Calculated properties

[HSE06] In3Ga3As2Sb4 [Pmm2], silicon-on-gallium substitution (Si_{Ga}) (site 1 of 3), 1-in-6 replacement (remark: doubtful: it includes the strain energy of another functional's geometry): substitution energy E_sub = 1.5 eV
[r²SCAN+rVV10] La2Ni2GeAs [P-6m2], indium-on-germanium substitution (In_{Ge}), 1-in-4 replacement (remark: doubtful: it includes the strain energy of another functional's geometry): substitution energy E_sub = 1.5 eV
[PBEsol] Hf3Sb [P1], arsenic-on-antimony substitution (As_{Sb}), 1-in-8 replacement: substitution energy E_sub = -0.9 eV
[MACE-MPA-0 (machine-learned potential)] UO3 [P212121], P substituting for O (site 1 of 3), 1 in 24: substitution energy E_sub = 4.1 eV
[PET-OMAD-S (machine-learned potential)] V2CS2 [R-3m], bismuth-on-sulfur substitution (Bi_{S}), 1-in-14 replacement (remark: doubtful: it includes the strain energy of another functional's geometry): substitution energy E_sub = 1.0 eV
[PET-MAD-S 1.6 (machine-learned potential)] RaAs3 [C2/m], Rb substituting for Ra, 1 in 8: substitution energy E_sub = 1.1 eV
[HSE06] Cs3LaI6 [P42/m], potassium-on-cesium substitution (K_{Cs}) (next to 2 Cs and 8 I), 1-in-12 replacement: substitution energy E_sub = 0.3 eV
[r²SCAN+SOC] orthorhombic SrCuO2, niobium-on-copper substitution (Nb_{Cu}), 1-in-8 replacement (remark: doubtful: it includes the strain energy of another functional's geometry): substitution energy E_sub = -3.8 eV
[r²SCAN+rVV10] ScRhNiZn [F-43m], cobalt-on-nickel substitution (Co_{Ni}), 1-in-8 replacement: substitution energy E_sub = 0.4 eV
[HSE06] Ca2MgCu3Sn4 [C222], Hf substituting for Ca, 1 in 6: substitution energy E_sub = 1.7 eV
[r²SCAN+rVV10] SnSi3 [P3m1], antimony-on-silicon substitution (Sb_{Si}) (site 3 of 9), 1-in-27 replacement: substitution energy E_sub = 0.7 eV
[r2SCAN] AlB2-type TaB2, cadmium-on-tantalum substitution (Cd_{Ta}), 1-in-24 replacement: substitution energy E_sub = 4.6 eV